Simulation summary

Formula	Theory	Remark	Result
vapor-phase conversion of RhF$_{6}$ and Zn(C$_{2}$H$_{5}$)$_{2}$ into Rh(C$_{2}$H$_{5}$)F$_{5}$ and Zn(C$_{2}$H$_{5}$)F by exchange of ligands	transition-state theory with Eckart tunneling on PBE0-D3(BJ)//ωB97X-D3(BJ)	not checked against measurements; in ωB97M-V at 300 °C it's limited by collisions, so only an upper bound; overstated, as the saddle lies below the reactants; the pair may be trapped as a complex; another path may be far faster	log10 of the rate constant in cm³ molecule⁻¹ s⁻¹ (100 °C, high-pressure limit) -9.6; log10 of the rate constant in cm³ molecule⁻¹ s⁻¹ (200 °C, high-pressure limit) -9.6; log10 of the rate constant in cm³ molecule⁻¹ s⁻¹ (300 °C, high-pressure limit) -9.5; log10 of the rate constant in cm³ molecule⁻¹ s⁻¹ (400 °C, high-pressure limit) -9.5
gas-phase dissociative ionization e⁻ + AlCl3(NMe3) → AlCl3 + NMe3⁺ + 2 e⁻	CCSD(T)//ωB97X-D3(BJ)	not checked against measurements	thermochemical threshold energy at 0 K 9.74 eV